Relaxed structures from a DFT study of P on C's site at the Si core of the 30° Shockley partial in SiC (F-43m)

They can include metastable forms and reference structures, such as a clean host or a free molecule. Learned potentials proposed many of the starting structures, and made any amorphous part.

The defect in the perfect supercell (C287PSi288, net moment 0.5 μB), relaxed in r2SCAN:
576
Lattice="16.0065 -15.0911 0 16.0065 15.0911 0 0 0 12.3218" pbc="T T T"
C 16.011 -13.201 0.001
Si 17.79 -12.574 0.001
C 12.449 -10.685 0.001
C 17.785 -10.688 0
Si 14.229 -10.057 0
Si 19.562 -10.063 0
C 8.892 -8.172 0
C 14.227 -8.173 0
C 19.56 -8.175 0
Si 21.335 -7.552 0.001
Si 10.67 -7.543 0
Si 16.005 -7.545 0
C 10.67 -5.659 0
C 16.004 -5.659 -0.001
C 21.336 -5.661 0
Si 7.115 -5.029 0
Si 12.448 -5.03 0
Si 17.78 -5.031 -0.001
Si 23.109 -5.041 0.009
C 7.116 -3.144 0
C 12.448 -3.145 -0.001
C 17.778 -3.144 -0.001
C 23.07 -3.143 0.026
C 28.506 -3.145 0.027
Si 3.564 -2.514 0.001
Si 8.893 -2.516 0
Si 14.225 -2.517 -0.001
Si 19.55 -2.513 0.001
C 3.561 -0.628 0.001
C 8.893 -0.631 0
C 14.227 -0.631 -0.001
C 19.559 -0.628 0
C 24.882 -0.581 0.025
C 30.247 -0.623 0.003
Si 0.014 0.006 0.003
Si 5.339 -0.001 0
Si 10.671 -0.004 0
Si 16.003 0 -0.001
Si 21.332 0.007 0.003
Si 26.683 0.015 0.011
C 5.337 1.885 0
C 10.672 1.882 0
C 16.006 1.886 -0.001
C 21.339 1.89 0
C 26.677 1.893 0.001
Si 7.115 2.509 0
Si 12.451 2.508 0
Si 17.782 2.516 -0.001
Si 23.114 2.527 0.001
Si 28.459 2.525 0.002
C 7.113 4.396 0
C 12.452 4.394 0.001
C 17.784 4.402 0
C 23.118 4.408 0
Si 8.892 5.016 0.002
Si 14.229 5.026 0
Si 19.562 5.033 0
Si 24.897 5.036 0.001
C 8.892 6.904 0.002
C 14.23 6.914 0
C 19.564 6.918 0
Si 10.683 7.5 0.018
Si 16.01 7.544 0
Si 21.342 7.549 0
C 10.689 9.385 0.026
C 16.011 9.431 0.001
C 21.343 9.434 0
Si 12.466 10.05 0.002
Si 17.791 10.062 0.001
C 17.793 11.948 0.002
Si 14.275 12.58 0.019
Si 24.774 -2.426 0.209
Si 15.121 -12.573 1.541
C 15.117 -10.688 1.541
C 20.453 -10.69 1.54
Si 11.56 -10.056 1.541
Si 16.896 -10.06 1.541
C 11.559 -8.172 1.541
C 16.894 -8.175 1.54
C 22.23 -8.176 1.54
Si 8.002 -7.543 1.54
Si 13.338 -7.544 1.541
Si 18.671 -7.547 1.541
C 8.003 -5.658 1.54
C 13.337 -5.659 1.54
C 18.669 -5.66 1.54
C 24.008 -5.662 1.542
Si 9.782 -5.03 1.54
Si 15.114 -5.031 1.54
Si 20.443 -5.032 1.542
C 4.45 -3.143 1.541
C 9.782 -3.144 1.54
C 15.113 -3.145 1.539
C 20.428 -3.144 1.548
Si 6.229 -2.515 1.541
Si 11.559 -2.517 1.54
Si 16.889 -2.515 1.54
C 0.897 -0.628 1.542
C 6.227 -0.629 1.54
C 11.56 -0.631 1.54
C 16.892 -0.629 1.539
C 22.221 -0.621 1.546
C 27.569 -0.626 1.543
Si 2.675 0.002 1.542
Si 8.005 -0.003 1.54
Si 13.338 -0.004 1.54
Si 18.668 0.002 1.54
Si 29.354 0.005 1.543
C 2.671 1.887 1.541
C 8.005 1.884 1.54
C 13.34 1.882 1.54
C 18.672 1.888 1.54
C 24.001 1.91 1.549
C 29.347 1.889 1.541
Si 4.449 2.514 1.54
Si 9.784 2.508 1.541
Si 15.117 2.513 1.54
Si 20.448 2.52 1.541
Si 25.787 2.526 1.544
C 9.784 4.395 1.542
C 15.118 4.4 1.54
C 20.451 4.405 1.54
C 25.787 4.407 1.541
Si 6.225 5.026 1.54
Si 11.566 5.013 1.545
Si 16.896 5.03 1.54
Si 22.229 5.037 1.541
C 16.897 6.916 1.54
C 22.23 6.921 1.54
Si 8.002 7.536 1.542
Si 13.346 7.538 1.544
Si 18.676 7.546 1.54
C 13.345 9.428 1.543
C 18.677 9.433 1.541
Si 15.128 10.057 1.544
Si 20.456 10.062 1.54
Si 16.914 12.578 1.546
Si 25.785 -5.042 1.551
C 25.789 -3.144 1.588
Si 22.188 -2.509 1.565
Si 27.576 -2.507 1.551
Si 23.99 0.038 1.565
C 11.57 6.896 1.552
C 15.14 11.946 1.552
C 16.008 -13.204 3.081
Si 17.787 -12.575 3.081
C 12.448 -10.688 3.081
C 17.785 -10.689 3.08
Si 14.227 -10.059 3.081
Si 19.563 -10.061 3.08
C 8.891 -8.171 3.081
C 14.226 -8.174 3.08
C 19.562 -8.174 3.08
Si 10.67 -7.543 3.081
Si 16.004 -7.546 3.08
Si 21.339 -7.547 3.08
C 10.67 -5.659 3.08
C 16.003 -5.66 3.08
C 21.338 -5.659 3.08
Si 7.115 -5.029 3.08
Si 12.447 -5.031 3.08
Si 17.778 -5.031 3.081
Si 23.114 -5.03 3.084
C 7.116 -3.143 3.08
C 12.447 -3.145 3.08
C 17.773 -3.144 3.082
C 23.111 -3.141 3.085
C 28.462 -3.145 3.082
Si 3.565 -2.514 3.082
Si 8.894 -2.516 3.08
Si 14.224 -2.517 3.08
Si 19.544 -2.512 3.086
Si 24.89 -2.509 3.113
C 3.562 -0.628 3.081
C 8.894 -0.63 3.08
C 14.226 -0.631 3.079
C 19.555 -0.626 3.082
C 24.893 -0.621 3.086
C 30.238 -0.629 3.081
Si 0.006 0.002 3.081
Si 5.34 0 3.081
Si 10.672 -0.003 3.08
Si 16.002 0 3.079
Si 21.328 0.009 3.085
Si 26.676 0.007 3.085
C 5.338 1.886 3.08
C 10.673 1.882 3.081
C 16.005 1.885 3.079
C 21.336 1.893 3.082
C 26.676 1.89 3.081
Si 7.116 2.513 3.08
Si 12.452 2.507 3.081
Si 17.782 2.517 3.08
Si 23.111 2.533 3.086
Si 28.456 2.519 3.081
C 7.115 4.4 3.08
C 12.454 4.392 3.083
C 17.785 4.402 3.08
C 23.116 4.413 3.083
Si 8.893 5.025 3.08
Si 14.231 5.026 3.081
Si 19.562 5.034 3.08
Si 24.896 5.037 3.081
C 8.894 6.914 3.08
C 14.232 6.913 3.082
C 19.564 6.919 3.08
Si 10.674 7.537 3.084
Si 16.011 7.543 3.081
Si 21.341 7.55 3.08
C 10.675 9.427 3.082
C 16.012 9.43 3.082
C 21.343 9.434 3.08
Si 12.454 10.058 3.081
Si 17.791 10.061 3.082
C 17.795 11.947 3.084
Si 14.238 12.577 3.084
Si 15.119 -12.575 4.621
C 15.117 -10.689 4.621
C 20.453 -10.689 4.62
Si 11.559 -10.058 4.621
Si 16.896 -10.061 4.62
C 11.559 -8.174 4.621
C 16.894 -8.175 4.62
C 22.231 -8.175 4.62
Si 8.002 -7.542 4.621
Si 13.337 -7.545 4.62
Si 18.672 -7.546 4.62
C 8.003 -5.657 4.621
C 13.336 -5.66 4.62
C 18.67 -5.659 4.62
C 24.009 -5.659 4.62
Si 9.781 -5.03 4.621
Si 15.113 -5.031 4.62
Si 20.446 -5.03 4.62
Si 25.789 -5.036 4.62
C 4.453 -3.143 4.621
C 9.782 -3.144 4.621
C 15.11 -3.146 4.62
C 20.442 -3.142 4.62
C 25.792 -3.146 4.62
Si 6.23 -2.515 4.621
Si 11.56 -2.517 4.62
Si 16.884 -2.515 4.62
Si 22.216 -2.51 4.62
Si 27.573 -2.514 4.621
C 0.893 -0.629 4.621
C 6.228 -0.629 4.621
C 11.561 -0.631 4.62
C 16.89 -0.629 4.62
C 22.223 -0.624 4.62
C 27.567 -0.628 4.621
Si 2.673 0.001 4.621
Si 8.006 -0.001 4.62
Si 13.339 -0.005 4.62
Si 18.665 0.004 4.62
Si 24 0.013 4.621
Si 29.349 0.002 4.621
C 2.67 1.887 4.621
C 8.005 1.885 4.62
C 13.341 1.88 4.62
C 18.67 1.889 4.62
C 24.004 1.896 4.621
C 29.345 1.887 4.621
Si 4.449 2.515 4.62
Si 9.784 2.511 4.62
Si 15.117 2.512 4.62
Si 20.446 2.522 4.621
Si 25.785 2.521 4.621
C 9.784 4.399 4.62
C 15.12 4.399 4.62
C 20.45 4.407 4.621
C 25.786 4.405 4.621
Si 6.225 5.028 4.62
Si 11.564 5.022 4.62
Si 16.897 5.029 4.62
Si 22.227 5.041 4.621
C 11.564 6.911 4.62
C 16.899 6.915 4.621
C 22.229 6.923 4.621
Si 8.003 7.542 4.62
Si 13.343 7.541 4.62
Si 18.677 7.546 4.621
C 13.342 9.43 4.621
C 18.678 9.432 4.621
Si 15.123 10.059 4.621
Si 20.457 10.062 4.621
C 15.124 11.946 4.621
Si 16.905 12.576 4.621
Si 24.891 -2.509 6.129
C 16.008 -13.204 6.161
Si 17.787 -12.575 6.161
C 12.449 -10.688 6.161
C 17.785 -10.689 6.161
Si 14.227 -10.059 6.161
Si 19.563 -10.061 6.16
C 8.891 -8.171 6.161
C 14.226 -8.174 6.161
C 19.562 -8.175 6.16
Si 10.67 -7.543 6.161
Si 16.004 -7.546 6.16
Si 21.339 -7.547 6.16
C 10.67 -5.659 6.161
C 16.003 -5.66 6.16
C 21.338 -5.659 6.16
Si 7.115 -5.029 6.161
Si 12.448 -5.031 6.161
Si 17.778 -5.031 6.159
Si 23.113 -5.031 6.156
C 7.117 -3.143 6.161
C 12.447 -3.145 6.161
C 17.773 -3.144 6.158
C 23.112 -3.141 6.156
C 28.462 -3.145 6.159
Si 3.565 -2.514 6.16
Si 8.894 -2.516 6.161
Si 14.224 -2.517 6.161
Si 19.544 -2.512 6.154
C 3.562 -0.628 6.16
C 8.894 -0.63 6.16
C 14.226 -0.631 6.161
C 19.555 -0.626 6.159
C 24.893 -0.621 6.156
C 30.238 -0.629 6.161
Si 0.006 0.002 6.161
Si 5.34 0 6.16
Si 10.672 -0.004 6.16
Si 16.002 -0.001 6.161
Si 21.328 0.01 6.156
Si 26.675 0.006 6.157
C 5.338 1.886 6.16
C 10.673 1.882 6.16
C 16.005 1.885 6.161
C 21.336 1.894 6.159
C 26.676 1.889 6.161
Si 7.116 2.513 6.16
Si 12.452 2.508 6.159
Si 17.782 2.517 6.161
Si 23.111 2.532 6.155
Si 28.456 2.519 6.161
C 7.115 4.4 6.16
C 12.454 4.392 6.157
C 17.785 4.402 6.161
C 23.116 4.412 6.159
Si 8.894 5.025 6.16
Si 14.231 5.025 6.159
Si 19.561 5.034 6.161
Si 24.896 5.037 6.161
C 8.894 6.914 6.16
C 14.232 6.913 6.159
C 19.564 6.919 6.162
Si 10.674 7.536 6.157
Si 16.011 7.543 6.16
Si 21.342 7.55 6.162
C 10.675 9.427 6.159
C 16.012 9.43 6.159
C 21.343 9.434 6.161
Si 12.454 10.058 6.16
Si 17.791 10.061 6.16
C 17.795 11.947 6.158
Si 14.238 12.577 6.157
Si 15.121 -12.573 7.701
C 15.117 -10.688 7.701
C 20.453 -10.69 7.7
Si 11.56 -10.056 7.7
Si 16.896 -10.06 7.701
C 11.559 -8.172 7.701
C 16.894 -8.175 7.7
C 22.23 -8.176 7.7
Si 8.002 -7.543 7.701
Si 13.338 -7.544 7.701
Si 18.671 -7.547 7.7
C 8.003 -5.658 7.702
C 13.337 -5.659 7.701
C 18.668 -5.66 7.7
C 24.008 -5.662 7.698
Si 9.782 -5.03 7.701
Si 15.114 -5.031 7.701
Si 20.442 -5.032 7.697
Si 25.784 -5.042 7.69
C 4.45 -3.143 7.701
C 9.782 -3.145 7.701
C 15.113 -3.145 7.701
C 20.428 -3.144 7.692
C 25.789 -3.145 7.654
Si 6.229 -2.515 7.701
Si 11.559 -2.517 7.701
Si 16.888 -2.515 7.7
Si 22.188 -2.509 7.676
Si 27.576 -2.507 7.69
C 0.897 -0.628 7.699
C 6.227 -0.629 7.701
C 11.56 -0.631 7.701
C 16.892 -0.629 7.701
C 22.221 -0.621 7.695
C 27.569 -0.626 7.7
Si 2.675 0.002 7.7
Si 8.005 -0.003 7.7
Si 13.338 -0.004 7.701
Si 18.668 0.002 7.7
Si 23.99 0.038 7.676
Si 29.353 0.005 7.7
C 2.671 1.887 7.701
C 8.005 1.883 7.7
C 13.34 1.882 7.7
C 18.672 1.888 7.701
C 24.001 1.91 7.693
C 29.346 1.889 7.701
Si 4.449 2.514 7.7
Si 9.783 2.508 7.7
Si 15.117 2.513 7.701
Si 20.448 2.52 7.701
Si 25.787 2.525 7.699
C 9.784 4.395 7.699
C 15.118 4.4 7.701
C 20.451 4.405 7.702
C 25.787 4.407 7.701
Si 6.225 5.026 7.7
Si 11.566 5.013 7.695
Si 16.896 5.03 7.701
Si 22.229 5.037 7.701
C 11.57 6.896 7.689
C 16.897 6.916 7.701
C 22.23 6.921 7.702
Si 8.002 7.536 7.698
Si 13.346 7.537 7.698
Si 18.676 7.546 7.702
C 13.345 9.428 7.698
C 18.677 9.433 7.701
Si 15.128 10.057 7.698
Si 20.456 10.062 7.701
C 15.14 11.946 7.689
Si 16.914 12.577 7.696
Si 24.773 -2.426 9.033
C 16.011 -13.201 9.241
Si 17.79 -12.574 9.241
C 12.449 -10.685 9.241
C 17.785 -10.688 9.241
Si 14.229 -10.057 9.241
Si 19.563 -10.062 9.241
C 8.892 -8.172 9.242
C 14.227 -8.173 9.241
C 19.56 -8.175 9.24
Si 21.335 -7.552 9.239
Si 10.67 -7.543 9.242
Si 16.005 -7.545 9.241
C 10.67 -5.659 9.241
C 16.004 -5.659 9.241
C 21.335 -5.661 9.239
Si 7.115 -5.029 9.242
Si 12.448 -5.031 9.241
Si 17.779 -5.031 9.241
Si 23.109 -5.04 9.23
C 7.116 -3.144 9.241
C 12.448 -3.145 9.241
C 17.778 -3.144 9.241
C 23.07 -3.143 9.215
C 28.506 -3.145 9.215
Si 3.564 -2.514 9.241
Si 8.893 -2.516 9.241
Si 14.225 -2.517 9.241
Si 19.551 -2.513 9.239
C 3.561 -0.628 9.241
C 8.893 -0.631 9.241
C 14.227 -0.631 9.241
C 19.558 -0.628 9.241
C 24.881 -0.581 9.216
C 30.247 -0.623 9.24
Si 0.014 0.006 9.239
Si 5.339 -0.001 9.241
Si 10.671 -0.004 9.241
Si 16.003 0 9.241
Si 21.332 0.007 9.238
Si 26.683 0.015 9.231
C 5.337 1.885 9.241
C 10.672 1.882 9.241
C 16.006 1.886 9.241
C 21.339 1.89 9.241
C 26.677 1.894 9.241
Si 7.115 2.509 9.241
Si 12.451 2.508 9.24
Si 17.782 2.516 9.241
Si 23.114 2.527 9.241
Si 28.459 2.524 9.24
C 7.113 4.396 9.24
C 12.452 4.394 9.239
C 17.785 4.402 9.242
C 23.118 4.408 9.242
Si 8.892 5.015 9.239
Si 14.23 5.025 9.241
Si 19.562 5.033 9.242
Si 24.897 5.036 9.241
C 8.892 6.904 9.239
C 14.23 6.913 9.24
C 19.564 6.918 9.242
Si 10.683 7.5 9.223
Si 16.01 7.544 9.241
Si 21.341 7.549 9.242
C 10.688 9.385 9.214
C 16.011 9.431 9.241
C 21.343 9.434 9.242
Si 12.466 10.049 9.239
Si 17.791 10.062 9.241
C 17.793 11.948 9.24
Si 14.275 12.58 9.223
Si 15.129 -12.563 10.782
C 15.121 -10.682 10.782
C 20.449 -10.695 10.781
Si 11.56 -10.056 10.782
Si 16.898 -10.057 10.781
C 11.559 -8.173 10.782
C 16.895 -8.172 10.781
C 22.216 -8.192 10.781
Si 8.003 -7.543 10.782
Si 13.338 -7.544 10.781
Si 18.672 -7.546 10.781
C 8.003 -5.658 10.782
C 13.337 -5.659 10.781
C 18.671 -5.659 10.781
C 23.978 -5.705 10.78
Si 25.789 -5.294 10.78
Si 9.781 -5.03 10.781
Si 15.114 -5.031 10.781
Si 20.446 -5.031 10.781
C 4.45 -3.143 10.782
C 9.782 -3.145 10.781
C 15.114 -3.145 10.781
C 20.444 -3.143 10.781
P 25.79 -3.145 10.781
Si 6.228 -2.516 10.782
Si 11.559 -2.517 10.781
Si 16.889 -2.515 10.781
Si 22.211 -2.506 10.781
Si 27.815 -2.427 10.782
C 0.896 -0.627 10.782
C 6.227 -0.63 10.781
C 11.56 -0.631 10.781
C 16.893 -0.629 10.781
C 22.225 -0.624 10.781
C 27.6 -0.583 10.782
Si 2.675 0.001 10.782
Si 8.005 -0.003 10.781
Si 13.338 -0.004 10.781
Si 18.669 0.002 10.781
Si 23.994 0.016 10.782
Si 29.381 0.036 10.782
C 2.67 1.886 10.782
C 8.004 1.883 10.781
C 13.339 1.882 10.781
C 18.672 1.887 10.781
C 24.006 1.895 10.782
C 29.357 1.907 10.782
Si 4.447 2.511 10.781
Si 9.783 2.507 10.781
Si 15.117 2.513 10.781
Si 20.449 2.519 10.782
Si 25.787 2.522 10.782
C 9.783 4.394 10.781
C 15.118 4.4 10.781
C 20.451 4.404 10.782
C 25.787 4.405 10.782
Si 6.218 5.015 10.781
Si 11.564 5.014 10.781
Si 16.896 5.03 10.781
Si 22.229 5.036 10.782
C 11.565 6.902 10.781
C 16.897 6.917 10.782
C 22.23 6.92 10.782
Si 7.982 7.501 10.781
Si 13.344 7.536 10.781
Si 18.676 7.546 10.782
C 13.344 9.428 10.781
C 18.677 9.433 10.782
Si 15.129 10.059 10.782
Si 20.456 10.062 10.782
C 15.132 11.948 10.782
Si 16.912 12.578 10.782
